Compound; Space group; Case; Theory; Volume [Å³/atom]
MnSrP2; Amm2; -; r2SCAN; 21.5
AuLuCaLi; F-43m; -; r2SCAN; 22.8
Pt2SCl2; I-4m2; spin-paired calculation; PBE; 24.2
W2V2Ta8O7; Cmmm; -; PBE; 13.2
Li47N11Te7; Cm; -; r2SCAN; 12.7
Sm3B2N4; Immm; -; PBE; 12.9
AuTeBr7; P-1; -; r2SCAN+rVV10; 32.3
Mn2SrAs2; I4/mmm; -; r2SCAN; 21.8
Ge2Sb2Te3Se2; P-3m1; -; r2SCAN+D4; 27.9
LiN3; C2/m; -; r2SCAN+rVV10; 10.4
PtSrGeSb2; I4mm; -; r2SCANh; 24.5
Fe2Ba2O5; Pmna; -; r2SCAN+rVV10; 14.2
DyAlO3; Pnma; -; HSE06; 10.1
anti-Th3P4-type Bi3Gd4; -; -; r2SCAN+rVV10; 30.0
TaNi2Lu3O9; P2_12_12_1; -; r2SCAN+U; 11.3
AlInLi2Se4; Pc; -; r2SCAN+rVV10; 24.4
MnFeF6; P-1; -; r2SCAN+U; 12.5
Zn2CdPr2; Immm; -; PBE; 25.1
ThNa2Ge2O7; C2/c; -; r2SCAN; 14.7
Sc2Y5B13; Pm; -; PBE; 12.2
TlAsO3; P-31c; -; r2SCAN+rVV10; 15.6
CoAgCl3; P3m1; -; r2SCAN+rVV10; 20.8
Zr2HgS; R-3m; -; r2SCAN; 20.3
Cs4NiPdO4; C2/m; -; r2SCAN+rVV10; 19.2